Computed values

Formula, Symmetry, System, Functional, Remark, Result
Nb3Si2, P4/mbm, "(201) surface, ending in Si over Nb", DFT (r2SCAN), -, isotropic surface stress f (tensile positive) 2.0 N/m
monoclinic Sr2CN2Cl2, C2/m, "Cl-on-N antisite, in the growth that favours it most", r2SCAN with HSE06 band edges, further charges may be stable, formation energy E_f of the defect with charge 0 for a Fermi level at the top of the valence band 2.53 eV
cubic BAs, F-43m, "P_{i} migration, zinc-blende, singly negative", DFT (r2SCAN), -, three-dimensional migration energy 1.55 eV
monoclinic NiSc2Si2, C2/m, "(2 0 -1) slab, Sc termination above ScSi", DFT (r2SCAN), -, work function 3.18 eV
Hf3O3N2, Cm, "N vacancy, site 2a at 0.16 0 0.51", hybrid DFT (HSE06), further charges may be stable, (2+/3+) charge transition level above the VBM 1.66 eV; (2+/3+) charge transition level below the CBM 2.77 eV; (+/2+) charge transition level above the VBM 2.15 eV; (+/2+) charge transition level below the CBM 2.28 eV; (0/+) charge transition level above the VBM 4.00 eV; donor ionization energy (0/+) 0.43 eV
Zr8C3N2, C2/m, "(110) surface, ending in 2 Zr over CN", DFT (r2SCAN), -, outward displacement of the outermost Zr atoms relative to the slab centre -0.12 Å
W7MoSe16, P-6m2, "Se vacancy, site 6n at 0.5 0.5 0.37", r2SCAN+rVV10 with HSE06 band edges, -, emission linewidth at 300 K for hole capture by the -1 charge state 0.18 eV
cubic antiperovskite SnSr3O, -, "(1 0 0) slab, a half layer of Sr2O termination above SrSn", r2SCAN+rVV10, -, γ_surf 0.97 J/m²
monoclinic NbInO4, P2/c, W-on-Nb substitution, hybrid DFT (HSE06), -, ZPL position for hole capture by a center of charge 0 3.90 eV; lattice relaxation energy for hole capture by the 0 charge state 0.87 eV; average phonon energy ⟨ħω⟩ for hole trapping at a defect of charge 0 89 meV; lower bound to the Huang-Rhys S factor for hole capture at a centre in charge state 0 9.8; crossing-point barrier for nonradiative multiphonon hole capture by the center in charge state 0 2.63 eV; peak emission energy Eem for hole capture at charge 0 (if radiative) 3.03 eV
cubic ordered Cd0.25Zn0.75Se, P-43m, "N-on-Se substitution, in the growth that favours it most", r2SCAN with HSE06 band edges, -, formation energy E_f of the defect with charge +1 for a Fermi level at the top of the valence band 3.91 eV; formation energy E_f of the defect with charge 0 for a Fermi level at the top of the valence band 3.15 eV; formation energy E_f of the defect with charge -1 for a Fermi level at the top of the valence band 3.26 eV
HoAsO4, I41/amd, N on O's site, r2SCAN with HSE06 band edges, 4f levels left out, acceptor ionization energy (−/0) 2.94 eV; (−/0) charge transition level below the CBM 3.13 eV
MnFe5Al6, Cmmm, "(001) surface, ending in MnFe2 over 3 Al", DFT (r2SCAN), -, work function 4.37 eV